DFT results

At the DD-RSH-CAM with spin-orbit coupling level, Cu2BeSiSe4 (#121) shows a calculated E_gap of 2.02 eV.
According to Boltzmann equation in r2SCAN, K2NiF6 (#166) (temperature: 300) has an average κL (r2SCAN, 300 K) of 0.90 W/mK, a lattice thermal conductivity along the least conductive direction at 300 K (BTE, r2SCAN) of 0.65 W/mK, a r2SCAN Boltzmann-transport lattice thermal conductivity anisotropy (highest/lowest direction) at 300 K of 1.59, a mean relative spectral width of the phonon modes at 300 K from Boltzmann transport theory at the r²SCAN level of 5.60 % and a r2SCAN BTE coherent share of κ_lat at 300 K of 27.00 %.
According to HSE06 hybrid DFT, CsTaO3 (#14) has a BTE-calculated κ_latt in the direction of easiest heat flow at 300 K (DFT-HSE06) of 1.35 W/mK.
At the HSE06 with spin-orbit coupling where it matters, at 300 K level, Hg3V2O6 (#14) shows a hole density-of-states effective mass (HSE06) of 1.04 m0.
According to GGA-PBEsol, MgPdAs(311) (#216) has a surface energy γ of 1.01 J m⁻².
According to anisotropic Eliashberg theory in r2SCAN, TiNb2C3 (#12) has a superconducting transition temperature from anisotropic Eliashberg theory with the r2SCAN functional of 8.2 K.
At the Boltzmann equation in the hybrid HSE06 level, Cs6MgTl6Sn6 (R-3) (temperature: 300) shows a mean frequency-normalised phonon linewidth at 300 K from HSE06 Boltzmann transport of 9.55 %.
According to r2SCAN+rVV10, SnCl3 (R-3c) has a B0 of 20 GPa.